| compound | case | theory | remark | share of Be in the conduction band edge |
|---|---|---|---|---|
| rock-salt MgO with 4 Be for Mg in 16 formula units | one quasi-random cell, (001) film clamped to the lattice of NbN, space group P1 | r2SCAN+rVV10 | not checked against measurements; the rock-salt cell is far from its ideal form | 0.07 |